Simulation summary

ordered MoS0.5Se1.5, 2D sheet by HSE06@PBE => theoretical E_gap 2.1 eV
trigonal Hf2ZrVSe8 [P-3m1], under biaxial strain of -1% in the (0001) plane by PBE+D3(BJ) => theoretical E_gap 0.0 eV